Computed values

r2SCAN+rVV10 gives YPS₄ (P-1, no. 2) a 1D u_rms(Y) at 298 K of 0.124 Å, a 1D u_rms(P) at 298 K of 0.114 Å and a 1D u_rms(S) at 298 K of 0.129 Å. r2SCAN+rVV10 predicts that 3R-TaS₂ has a net spin moment of 0.00 μ_B/atom. r2SCAN+SOC predicts that AgCuHgSiSe₄ (I-4, no. 82) (remark: The undoped crystal's own electrons and holes change the coefficient by 10 μV/K or more up to 10¹⁸ per cm³ at 300 K, up to 10¹⁹ at 600 K and up to 10²⁰ at 900 K, and the second set's often at heavier doping and lower temperature too. Those values, of which some even have their sign reversed, hang on the gap, and on giving electrons and holes the same relaxation time. r2SCAN usually makes a gap too narrow. HSE06 gives these bands a gap of 0.80 eV) has a Seebeck coefficient Sa of the undoped material at 300 K of -209 μV/K, a Seebeck coefficient Sa of the undoped material at 600 K of -114 μV/K, a Seebeck coefficient Sa of the undoped material at 900 K of -112 μV/K, a thermopower S (undoped, c direction, 300 K) of -193 μV/K, a thermopower S (undoped, c direction, 600 K) of -99 μV/K and a thermopower S (undoped, c direction, 900 K) of -71 μV/K. r2SCAN gives Na₂C₂O₄N₈·3H₂O (C2, no. 5) an electronic part of the relative permittivity (εel) of 2.86, an ionic contribution to the dielectric constant of 2.12, a n of 1.69, a Δn of 0.647, an electronic zero-frequency reflectivity R(0) of 0.066 and an electronic polarizability αe of 23.7 Å³ per formula unit. r2SCAN predicts that Ag₂BiAlS₄ (Pmn2₁, no. 31) has a 1D u_rms(Ag) at 0 K of 0.057 Å, a 1D u_rms(Bi) at 0 K of 0.041 Å, a 1D u_rms(Al) at 0 K of 0.054 Å and a 1D u_rms(S) at 0 K of 0.057 Å. r2SCAN+rVV10 gives olivine-type Ca₂GeS₄ (at 600 K) an a-axis lattice thermal conductivity of 1.4 W/m-K, a LTC along the b-axis of 2.0 W/m-K and a lattice thermal conductivity along [001] of 2.5 W/m-K. r2SCAN+SOC gives p-type transport in Ca₂CdP₂ (Cmc2₁, no. 36) a highest power factor normalised by the relaxation time at 300 K of 7.5 ×10¹⁰ W/(m K² s), a highest power factor normalised by the relaxation time at 600 K of 23 ×10¹⁰ W/(m K² s) and a highest power factor normalised by the relaxation time at 900 K of 39 ×10¹⁰ W/(m K² s). r2SCAN predicts that Tb₂Te₄O₁₁ (C2/c, no. 15) has a highest polar LO phonon frequency of 817 1/cm.